DFT results

transition-state theory on RPBE//r2SCAN+rVV10 gives the etch step (*Ge)2(*GeCl)GeCl + NH3(g) → (*Ge)2(*GeCl)Ge(NH2) + HCl(g) (NH3 replacing Cl) on (2×1)-reconstructed Ge(100) surface with each dimer atom capped by a single Cl (cell area 1.28 nm²) (remark: r2SCAN+rVV10 missed its lab check on barriers; the products lie above the transition state; the saddle may be that of another motion) a log10 of the rate of crossing the barrier in s⁻¹ (from the gas at 1 Torr, per free site, 25 °C) of -12.8, a log10 of the rate of crossing the barrier in s⁻¹ (from the gas at 1 Torr, per free site, 250 °C) of -6.6 and a log10 of the rate of crossing the barrier in s⁻¹ (from the gas at 1 Torr, per free site, 600 °C) of -3.1.

LAK on r2SCAN geometries gives an In atom (neighbours O at 2.13, 2.13, 2.15, 2.17 and 2.18 Å; nearest metal Zn at 2.97 Å; 5.35 Å from the defect) at an O vacancy (charge +1; the missing O was bonded to 4 Zn; nearest metals Zn at 1.9 Å, Zn at 1.9 Å, Zn at 2.0 Å, Zn at 2.1 Å and Zn at 3.5 Å) in amorphous ternary oxide containing indium and zinc in a mole ratio of 1 to 5 (remark: not checked against measurements; a learned potential made the glass; it may ionize in a larger cell; the isotropic part lacks core polarization; this form is never the stable one in HSE06) an isotropic ¹¹⁵In hyperfine coupling of 39.2 MHz, a principal ¹¹⁵In hyperfine value (smallest in size) of 38.4 MHz, a principal ¹¹⁵In hyperfine value (middle in size) of 38.5 MHz and a principal ¹¹⁵In hyperfine value (largest in size) of 40.9 MHz.

HISS gives a-In-Zn-O (In:Zn = 5:1) containing an O_i defect (at a site where it rests at charge 0 as a peroxide ion, with O bonded to In at 2.13 Å, In at 2.21 Å, and O bonded to In at 2.14 Å, In at 2.33 Å, In at 2.63 Å, Fermi level at the conduction band minimum, against ½O2) (remark: a learned potential made the glass; not checked against measurements, and a related check on crystals missed; a single hole may be bound too weakly; one site in one model) a formation energy (charge -1) of 0.65 eV.

DD-r2SCAN gives F_O in monoclinic HfO2 (space group P21/c) (most stable geometry for each charge state) (remark: not checked against measurements) a relaxation volume (charge 0) of 3.0 Å³.

optB88-vdW//rev-vdW-DF2 gives dissociation of adsorbed CH2NH into CHNH* and H* on Si-terminated NiSi2(111) (remark: not checked against measurements) a reaction energy (each species adsorbed separately) of 0.46 eV.

CCSD(T)//ωB97X-D3(BJ) gives the gas-phase ligand exchange TiCpCl3 + AlH3 → TiHCpCl2 + AlH2Cl (remark: not checked against measurements) a reaction enthalpy at 298 K of -12.7 kJ/mol.

PBEsol on HSE06 geometries predicts that the (C_i–O_i) defect complex in 4H-SiC (4H polytype, charge +1, spin 1/2, about Cs symmetry, nucleus: Si with 3 C at 1.72 to 1.79 Å and 1 O at 1.74 Å, 1.72 Å from the atom with the most spin) (remark: the isotropic part lacks core polarization) has an isotropic ²⁹Si hyperfine coupling a of 24.1 MHz and an axial ²⁹Si hyperfine coupling b (A∥ = a + 2b) of 0.81 MHz.

rev-vdW-DF2//r2SCAN+rVV10 gives trimethylindium adsorbed on a full inhibitor layer of (dimethylamino)trimethylsilane (bound by SiMe3(NMe2) + H* → SiC3H9* + C2H7N; 2.8 per nm²) on amorphous SiO2 with 4.1 OH/nm² (surface cell area 1.45 nm²) (remark: not checked against measurements; one patch of a glass that a learned potential made; the slab has a lower form) a molecular adsorption energy (negative if bound) of -0.43 eV.